DFT results

Compound	System	Functional	Remark	Result
the aqueous cleavage of the Si-C bond of Si(OH)3-CH2OH (a cluster model of a low-k film, as made or after a plasma) by OH⁻	3 further explicit waters, etchant at 1 mol/L, associative path	LC-ωPBE-D3(BJ)/SMD//B3LYP-D4	this method missed its lab check	Gibbs energy change ΔG for forming the prereaction complex from the separated reactants at 25 °C -1.0 kJ mol⁻¹; G$_{rel}$ of the 1st TS (forming Si–O bond, 25 °C, zero at separated reactants) 44.8 kJ mol⁻¹; Gibbs free energy of the intermediate (adduct) relative to the separated reactants at 25 °C 15.0 kJ mol⁻¹; ΔG‡(TS2) with respect to the separated reactants for Si–C scission with H transfer at 25 °C 120.3 kJ mol⁻¹; G(product complex) − G(separated reactants) at 25 °C -114.6 kJ mol⁻¹
reaction Ge(GeH$_{3}$)(OH)$_{2}$-GeH$_{3}$ + H2O (Ge-Ge cleavage, aqueous, Ge cluster model)	model with 3 extra explicit waters, reacting associatively in pure water	ωB97M-V/SMD//B3LYP-D4	this method missed its lab check	Gibbs energy change ΔG for forming the prereaction complex from the separated reactants at 25 °C 8.9 kJ mol⁻¹; G(first intermediate, adduct) − G(separated reactants) at 25 °C 106.9 kJ mol⁻¹; Gibbs free energy of TS2 (Ge–Ge bond cleavage) relative to the separated reactants at 25 °C 135.7 kJ mol⁻¹; Gibbs energy of the 2nd intermediate with respect to the infinitely separated reactants at 25 °C (bond ruptured, new group attached to the centre) 129.9 kJ mol⁻¹; G(product complex) − G(separated reactants) at 25 °C 3.4 kJ mol⁻¹
the aqueous cleavage of the Si-O bond of SiH2(OSiH3)-OSiH3 (a cluster model of hydrogen silsesquioxane) by acid hydrolysis with H3O⁺	3 further explicit waters, etchant at 1 mol/L, associative path	LC-ωPBE-D3(BJ)/SMD//B3LYP-D4	this method missed its lab check; probably too high, as the hydronium must stay beside the bond	Gibbs energy change ΔG for forming the prereaction complex from the separated reactants at 25 °C 41.2 kJ mol⁻¹; Gibbs free energy of the first transition state (Si-O bond formation and H transfer) relative to the separated reactants at 25 °C 79.1 kJ mol⁻¹; Gibbs free energy of the intermediate (adduct) relative to the separated reactants at 25 °C 67.6 kJ mol⁻¹; ΔG(separated reactants → TS2) for Si–O bond cleavage with transfer of hydrogen at 25 °C 81.0 kJ mol⁻¹; G(product complex) − G(separated reactants) at 25 °C 51.2 kJ mol⁻¹
aqueous-phase hydrolysis of the Ge-Si linkage by water in the GeH(SiH$_{3}$)F-SiH$_{3}$ cluster representing SiGe	model with 3 extra explicit waters, reacting associatively in pure water	ωB97M-V/C-PCM//B3LYP-D4	this method missed its lab check	Gibbs energy change ΔG for forming the prereaction complex from the separated reactants at 25 °C 16.5 kJ mol⁻¹; G(first intermediate, adduct) − G(separated reactants) at 25 °C 12.4 kJ mol⁻¹; ΔG(separated reactants → TS2) for Ge–Si bond cleavage with transfer of hydrogen at 25 °C 177.4 kJ mol⁻¹; Gibbs energy of the 2nd intermediate with respect to the infinitely separated reactants at 25 °C (bond ruptured, new group attached to the centre) 171.5 kJ mol⁻¹; free energy at 25 °C of the third activated complex (2 hydrogen transfers) with the separated reactants taken as zero 169.7 kJ mol⁻¹; G(product complex) − G(separated reactants) at 25 °C 0.2 kJ mol⁻¹
aqueous cleavage of the Si-N bond of Si(NH2)-NH at a corner of the cage Si4(NH)6, whose other corners bear H (a cluster model of silicon nitride) by acid hydrolysis with H3O⁺	3 added explicit waters, c(etchant) = 1 mol/L, along the associative path	ωB97M-V/C-PCM//B3LYP-D4	this method missed its lab check	Gibbs energy change ΔG for forming the prereaction complex from the separated reactants at 25 °C -19.9 kJ mol⁻¹; G$_{rel}$ of the 1st TS (forming Si–O bond, 25 °C, zero at separated reactants) -7.3 kJ mol⁻¹; Gibbs free energy of the intermediate (adduct) relative to the separated reactants at 25 °C -18.9 kJ mol⁻¹; G$_{rel}$(TS2) at 25 °C (Si–N bond rupture, isolated reactants = 0) -16.3 kJ mol⁻¹; G(product complex) − G(separated reactants) at 25 °C -151.0 kJ mol⁻¹
the aqueous cleavage of the Si-O bond of Si(CH3)(OH)2-OSiH3 (a cluster model of a low-k organosilicate) by water	3 further explicit waters, in pure water, associative path	LC-ωPBE-D3(BJ)/SMD//B3LYP-D4	this method missed its lab check	Gibbs energy change ΔG for forming the prereaction complex from the separated reactants at 25 °C 11.3 kJ mol⁻¹; Gibbs free energy of the intermediate (adduct) relative to the separated reactants at 25 °C 108.7 kJ mol⁻¹; G(product complex) − G(separated reactants) at 25 °C 26.5 kJ mol⁻¹
the aqueous cleavage of the Ge-Si bond of Ge(SiH3)(OH)2-SiH3 (a cluster model of SiGe) by F⁻	6 further explicit waters, etchant at 1 mol/L, direct path with no adduct	ωB97M-V/SMD//B3LYP-D4	this method missed its lab check	Gibbs energy change ΔG for forming the prereaction complex from the separated reactants at 25 °C 3.2 kJ mol⁻¹; Gibbs free energy of the first transition state (Ge-F bond formation and Ge-Si bond cleavage) relative to the separated reactants at 25 °C 119.8 kJ mol⁻¹; G(intermediate) − G(separated reactants) at 25 °C (bond broken, new group on the center) 107.1 kJ mol⁻¹; ΔG(separated reactants → TS2) at 25 °C (H transfer) 109.9 kJ mol⁻¹; G(product complex) − G(separated reactants) at 25 °C 12.5 kJ mol⁻¹
aqueous cleavage of the Si-O bond of Si(OSi(OH)3)2(OH)-OSi(OH)3 (a cluster model of SiO2) by acid hydrolysis with H3O⁺	3 added explicit waters, c(etchant) = 1 mol/L, along the associative path	ωB97M-V/SMD//B3LYP-D4	this method missed its lab check; probably too high, as the hydronium must stay beside the bond	Gibbs energy change ΔG for forming the prereaction complex from the separated reactants at 25 °C 30.4 kJ mol⁻¹; G$_{rel}$ of the 1st TS (forming Si–O bond, 25 °C, zero at separated reactants) 92.8 kJ mol⁻¹; G(first intermediate, adduct) − G(separated reactants) at 25 °C 91.5 kJ mol⁻¹; relative Gibbs energy of the adduct INT2 (25 °C, separated reactants as zero) 91.7 kJ mol⁻¹; Gibbs free energy change from the isolated reactants to the third transition state (coupled Si-O cleavage and H transfer) at 25 °C 92.9 kJ mol⁻¹; G(product complex) − G(separated reactants) at 25 °C 51.2 kJ mol⁻¹
attack of HF$_{2}$⁻ on Si(OH)$_{3}$-OSn(OH)$_{3}$ (a cluster representing tin silicate) that breaks the Si–O bond in water	3 added explicit waters, c(etchant) = 1 mol/L, along the associative path	ωB97M-V/C-PCM//B3LYP-D4	this method missed its lab check; includes the metal's uptake of water; the metal may hold too few waters; forms with a further bridge, which can be much lower, were left out	Gibbs energy change ΔG for forming the prereaction complex from the separated reactants at 25 °C -55.9 kJ mol⁻¹; G$_{rel}$ of the 1st TS (forming Si–F bond, 25 °C, zero at separated reactants) -12.5 kJ mol⁻¹; G(first intermediate, adduct) − G(separated reactants) at 25 °C -29.0 kJ mol⁻¹; relative Gibbs energy of the adduct INT2 (25 °C, separated reactants as zero) -32.7 kJ mol⁻¹; free energy at 25 °C of the third activated complex (3 hydrogen transfers) with the separated reactants taken as zero -8.1 kJ mol⁻¹; G(INT3, adduct) − G(separated reactants) at 25 °C -46.7 kJ mol⁻¹
oxidation by aqueous Br$_{2}$ of the Si–Si bond in silicon modeled as a SiH$_{2}$(SiH$_{3}$)–SiH$_{3}$ cluster	microsolvated by 3 additional waters, 1 mol/L etchant, concerted oxidation	LC-ωPBE-D3(BJ)/SMD//B3LYP-D4	this method missed its lab check	Gibbs energy change ΔG for forming the prereaction complex from the separated reactants at 25 °C 27.3 kJ mol⁻¹; Gibbs energy of the transition state relative to the separated reactants (Si-Br forms, Si-O forms, Si-Si breaks and Br-Br breaks, 25 °C) 98.6 kJ/mol; G(product complex) − G(separated reactants) at 25 °C -280.4 kJ mol⁻¹
the aqueous cleavage of the Si-Cl bond of Si(SiH3)3-Cl (a cluster model of silicon after a halogen's etch) by water (helped by HF)	3 further explicit waters, etchant at 1 mol/L, associative path	ωB97M-V/C-PCM//B3LYP-D4	this method missed its lab check	Gibbs energy change ΔG for forming the prereaction complex from the separated reactants at 25 °C 34.3 kJ mol⁻¹; Gibbs free energy of the intermediate (adduct) relative to the separated reactants at 25 °C 30.7 kJ mol⁻¹; ΔG(separated reactants → TS2) for Si–Cl bond cleavage with transfer of hydrogen at 25 °C 40.0 kJ mol⁻¹; G(product complex) − G(separated reactants) at 25 °C 32.9 kJ mol⁻¹
reaction of H$_{3}$O⁺(aq) with the low-k SiOCH model cluster Si(OSiH$_{3}$)(OH)$_{2}$-CH$_{3}$ that hydrolyzes the Si–C bond	explicit solvation by 3 extra waters, 1 molar etchant, dissociative channel	DLPNO-CCSD(T)/CBS//B3LYP-D4 plus ωB97M-V/SMD solvation	this method missed its lab check; probably too high, as the hydronium must stay beside the bond	Gibbs energy change ΔG for forming the prereaction complex from the separated reactants at 25 °C 33.4 kJ mol⁻¹; Gibbs energy of the first transition state relative to the separated reactants (Si-C breaks and H transfer, 25 °C) 185.1 kJ/mol; ΔG(intermediate) vs. separated reactants (bond broken, site left vacant, 25 °C) 162.7 kJ mol⁻¹; G(product complex) − G(separated reactants) at 25 °C -42.9 kJ mol⁻¹
aqueous oxidation of the Ge-Si bond of GeH2-Si on an edge of a ten-atom cage cut from silicon and capped with H, as on a (100) face, with Si elsewhere (a cluster model of SiGe) by HO2⁻	3 additional explicit water molecules, 1 M etchant, stepwise oxidation	LC-ωPBE-D3(BJ)/SMD//B3LYP-D4	this method missed its lab check	Gibbs energy change ΔG for forming the prereaction complex from the separated reactants at 25 °C 28.6 kJ mol⁻¹; G$_{rel}$ of the 1st TS (forming Si–O bond, 25 °C, zero at separated reactants) 41.7 kJ mol⁻¹; Gibbs energy change on forming the intermediate (bond not yet broken) from the isolated reactants at 25 °C 30.9 kJ mol⁻¹; Gibbs energy of the second transition state relative to the separated reactants (Ge-O forms, Ge-Si breaks and O-O breaks, 25 °C) 93.1 kJ/mol; G(product complex) − G(separated reactants) at 25 °C -373.1 kJ mol⁻¹
the aqueous cleavage of the Si-O bond of Si(OSiH3)2F-OSiH3 (a cluster model of SiO2) by water (helped by HF)	3 further explicit waters, etchant at 1 mol/L, associative path	r²SCAN-D4/SMD//B3LYP-D4	this method missed its lab check	Gibbs energy change ΔG for forming the prereaction complex from the separated reactants at 25 °C 24.1 kJ mol⁻¹; G$_{rel}$ of the 1st TS (forming Si–O bond, 25 °C, zero at separated reactants) 56.3 kJ mol⁻¹; Gibbs free energy of the intermediate (adduct) relative to the separated reactants at 25 °C 43.9 kJ mol⁻¹; ΔG(separated reactants → TS2) for Si–O bond cleavage with 3 transfers of H at 25 °C 57.7 kJ mol⁻¹; G(product complex) − G(separated reactants) at 25 °C 29.5 kJ mol⁻¹
the aqueous cleavage of the Ta-N bond of TaO(OH)2-NHTaO(OH)2 (a cluster model of the oxidised surface of a nitride of Ta) by HF with H3O⁺	3 further explicit waters, etchant at 1 mol/L, its parts already together, a path on which the metal first binds the new group	LC-ωPBE-D3(BJ)/SMD//B3LYP-D4	this method missed its lab check; includes the metal's uptake of water; the metal may hold too few waters; forms with a further bridge, which can be much lower, were left out	Gibbs energy change ΔG for forming the prereaction complex from the separated reactants at 25 °C -127.7 kJ mol⁻¹; Gibbs free energy of the first transition state (Ta-F bond formation and H transfer) relative to the separated reactants at 25 °C -115.3 kJ mol⁻¹; Gibbs free energy of the intermediate (bond intact, new non-water ligand on the metal) relative to the separated reactants at 25 °C -179.4 kJ mol⁻¹; G$_{rel}$(TS2) at 25 °C (Ta–N bond rupture, isolated reactants = 0) -121.6 kJ mol⁻¹; G(product complex) − G(separated reactants) at 25 °C -230.8 kJ mol⁻¹
aqueous cleavage of the B-N bond of B(OH)2-NHBH2 (a cluster model of boron nitride) by water (helped by H3PO4)	3 added explicit waters, c(etchant) = 1 mol/L, along the associative path	ωB97M-V/C-PCM//B3LYP-D4	this method missed its lab check	Gibbs energy change ΔG for forming the prereaction complex from the separated reactants at 25 °C 23.3 kJ mol⁻¹; G$_{rel}$ of the 1st TS (forming B–O bond, 25 °C, zero at separated reactants) 74.6 kJ mol⁻¹; G(first intermediate, adduct) − G(separated reactants) at 25 °C 82.3 kJ mol⁻¹; G(TS2, 2 H transfers) − G(separated reactants) at 25 °C 88.2 kJ mol⁻¹; relative Gibbs energy of the adduct INT2 (25 °C, separated reactants as zero) 62.0 kJ mol⁻¹; G(product complex) − G(separated reactants) at 25 °C -9.1 kJ mol⁻¹
cleavage of the Ge-O bond in the Ge model cluster GeH$_{2}$(GeH$_{3}$)-OH by aqueous HCl	associative reaction path, 1 M etchant as a preformed complex, 3 added explicit waters	PBE0-D3(BJ)/SMD//B3LYP-D4	this method missed its lab check	Gibbs energy change ΔG for forming the prereaction complex from the separated reactants at 25 °C 7.9 kJ mol⁻¹; ΔG$_{TS1}$ vs. isolated reactants (Ge–Cl bond making plus 2 H transfers, T = 25 °C) 24.7 kJ mol⁻¹; Gibbs free energy of the intermediate (adduct) relative to the separated reactants at 25 °C -2.1 kJ mol⁻¹; G(product complex) − G(separated reactants) at 25 °C -2.0 kJ mol⁻¹
SiO$_{2}$ etching by aqueous OH⁻ plus N(CH$_{3}$)$_{4}$⁺ (cluster Si(OH)$_{3}$-OSiH$_{3}$, Si-O bond broken)	associative reaction path, 1 M etchant as a preformed complex, 3 added explicit waters	PBE0-D3(BJ)/SMD//B3LYP-D4	this method missed its lab check	Gibbs energy change ΔG for forming the prereaction complex from the separated reactants at 25 °C -25.2 kJ mol⁻¹; G$_{rel}$ of the 1st TS (forming Si–O bond, 25 °C, zero at separated reactants) 34.1 kJ mol⁻¹; Gibbs free energy of the intermediate (adduct) relative to the separated reactants at 25 °C 7.7 kJ mol⁻¹; G$_{rel}$(TS2) at 25 °C (Si–O bond rupture, isolated reactants = 0) 26.5 kJ mol⁻¹; G(product complex) − G(separated reactants) at 25 °C -29.1 kJ mol⁻¹
In–N bond cleavage in In(OH)$_{2}$(H$_{2}$O)-NH$_{2}$ (a cluster model of InN) by H$_{3}$PO$_{4}$ in aqueous solution	pathway with the entering group first bound to the metal, at 1 M etchant with 3 more explicit waters	LC-ωPBE-D3(BJ)/SMD//B3LYP-D4	this method missed its lab check; includes the metal's uptake of water; the metal may hold too few waters	Gibbs energy change ΔG for forming the prereaction complex from the separated reactants at 25 °C -37.4 kJ mol⁻¹; G$_{rel}$ of the 1st TS (forming In–O bond, 25 °C, zero at separated reactants) -27.9 kJ mol⁻¹; Gibbs free energy of the intermediate (bond intact, new non-water ligand on the metal) relative to the separated reactants at 25 °C -70.2 kJ mol⁻¹; G$_{rel}$(TS2) at 25 °C (In–N bond rupture, isolated reactants = 0) -6.4 kJ mol⁻¹; G(product complex) − G(separated reactants) at 25 °C -48.3 kJ mol⁻¹
HF-induced splitting of Si(NH$_{2}$)$_{3}$-N(CH$_{3}$)SiH$_{3}$ (SiCN model cluster) at its Si–N bond with H$_{3}$O⁺ as co-reactant under aqueous conditions	associative reaction path, 1 M etchant as a preformed complex, 3 added explicit waters	r²SCAN-D4/SMD//B3LYP-D4	this method missed its lab check	Gibbs energy change ΔG for forming the prereaction complex from the separated reactants at 25 °C -44.6 kJ mol⁻¹; G$_{rel}$ of the 1st TS (forming Si–F bond, 25 °C, zero at separated reactants) -25.5 kJ mol⁻¹; G(first intermediate, adduct) − G(separated reactants) at 25 °C -105.6 kJ mol⁻¹; G$_{rel}$(TS2) at 25 °C (Si–O bond making, isolated reactants = 0) -74.3 kJ mol⁻¹; relative Gibbs energy of the adduct INT2 (25 °C, separated reactants as zero) -87.7 kJ mol⁻¹; free energy at 25 °C of the third activated complex (2 hydrogen transfers) with the separated reactants taken as zero -85.4 kJ mol⁻¹
germanium–hydrogen bond cleavage in GeH$_{3}$-H by HF under aqueous conditions	reactants plus 3 explicit H2O, etchant conc. 1 M, direct non-adduct route	LC-ωPBE-D3(BJ)/SMD//B3LYP-D4	this method missed its lab check	Gibbs energy change ΔG for forming the prereaction complex from the separated reactants at 25 °C 24.8 kJ mol⁻¹; free energy barrier measured from the isolated reactants at 25 °C for forming Ge–F and breaking Ge–H with 4 H transfers 144.8 kJ mol⁻¹; G(product complex) − G(separated reactants) at 25 °C 20.9 kJ mol⁻¹
reaction of the OH⁻ anion with Al(OH)F(H$_{2}$O)–OAl(OH)$_{2}$(H$_{2}$O) (model compound for Al$_{2}$O$_{3}$) that cleaves the Al–O linkage in water	explicit solvation by 3 extra waters, 1 molar etchant, hydrolytic mechanism	ωB97M-V/SMD//B3LYP-D4	this method missed its lab check; includes the metal's uptake of water; the metal may hold too few waters; forms with a further bridge, which can be much lower, were left out	Gibbs energy change ΔG for forming the prereaction complex from the separated reactants at 25 °C -67.8 kJ mol⁻¹; ΔG‡ (Al–O cleavage, 25 °C, vs. separated reactants) -36.8 kJ mol⁻¹; G(product complex) − G(separated reactants) at 25 °C -53.8 kJ mol⁻¹
aqueous cleavage of the Si-O bond of Si(CH3)3-OSiH3 (a cluster model of a low-k organosilicate) by HF with acetic acid	adduct-free direct pathway, 1 M etchant as a preformed complex, 3 added explicit waters	PBE0-D3(BJ)/SMD//B3LYP-D4	this method missed its lab check	Gibbs energy change ΔG for forming the prereaction complex from the separated reactants at 25 °C 23.5 kJ mol⁻¹; relative Gibbs energy of the TS at 25 °C (Si-F formation, Si-O cleavage and 2 H transfers, separated reactants = 0) 98.0 kJ mol⁻¹; G(product complex) − G(separated reactants) at 25 °C 16.0 kJ mol⁻¹
aqueous cleavage of the Si-O bond of Si(OH)2-O in the ring Si(OH)2O(SiH2O)3 (a cluster model of SiO2) by H3PO4	3 added explicit waters, c(etchant) = 1 mol/L, along the associative path	ωB97M-V/SMD//B3LYP-D4	this method missed its lab check	Gibbs energy change ΔG for forming the prereaction complex from the separated reactants at 25 °C 25.4 kJ mol⁻¹; G$_{rel}$ of the 1st TS (forming Si–O bond, 25 °C, zero at separated reactants) 58.7 kJ mol⁻¹; G(first intermediate, adduct) − G(separated reactants) at 25 °C 52.3 kJ mol⁻¹; ΔG(separated reactants → TS2) at 25 °C (H transfer) 72.5 kJ mol⁻¹; relative Gibbs energy of the adduct INT2 (25 °C, separated reactants as zero) 59.2 kJ mol⁻¹; G(product complex) − G(separated reactants) at 25 °C 28.5 kJ mol⁻¹